HSE06 hybrid DFT run on ZnTe (F-43m), F on Te's site, charge +1, F relaxed off the site finished: on-site force constant of F (softest direction) = 1.4 eV/Å², on-site force constant of F (intermediate direction) = 2.8 eV/Å², on-site force constant of F (stiffest direction) = 7.5 eV/Å²